Simulation summary

Within DFT-HSE06, a substitutional Cu impurity at the Si site (Cu<sub>Si</sub>) in beta-SiC (ground-state configuration in each charge state) (remark: the spin is unsure; it may have changed its form; not checked against measurements) is found to have a change in formation energy at +1% strain under uniaxial stress along [110] in the most favourable orientation (charge -1, Fermi level at the valence band top) of -139 meV.